Computed values

PBEsol gives a free-standing 2D crystal of GeSe (germanium(II) selenide) (+0.75% uniaxial strain along a shortest lattice vector) a CBM depth below vacuum of 3.48 eV.

HSE06@PBE predicts that a free-standing 2D crystal of Sn2GeMgO4 (remark: doubtful) has a CBM depth below vacuum of 1.96 eV.

PBE gives a free-standing 2D crystal of Sb2SeTe2 (+2.25% biaxial strain in its plane) (remark: doubtful) a CBM depth below vacuum of 4.92 eV.

HSE06@PBE predicts that a free-standing 2D crystal of InGaS2 (on the lattice of InGaSe2) (remark: doubtful) has a CBM depth below vacuum of 4.70 eV.

PBE gives a sheet of VSeTe (remark: doubtful) a CBM depth below vacuum of 4.74 eV.

rev-vdW-DF2 predicts that a free-standing 2D crystal of BN (boron nitride) (+2% biaxial strain in its plane) has a CBM depth below vacuum of 1.72 eV.

r2SCAN predicts that a free-standing 2D crystal of ZnSnS2 (remark: doubtful) has a CBM depth below vacuum of 4.24 eV.

r2SCAN predicts that a sheet of SnPtSe4 (-3% biaxial strain in its plane) has a CBM depth below vacuum of 4.70 eV.

PBEsol predicts that a sheet of HfSSe has a CBM depth below vacuum of 5.21 eV.

revPBE+D3(BJ) gives a free-standing 2D crystal of BSb (boron antimonide) a CBM depth below vacuum of 4.17 eV.

PBE gives a sheet of SnO (+1% biaxial strain in its plane) a CBM depth below vacuum of 2.35 eV.

PBEsol gives a sheet of ZrSe2 (+3% uniaxial strain in its plane, at right angles to a shortest lattice vector) a CBM depth below vacuum of 5.20 eV.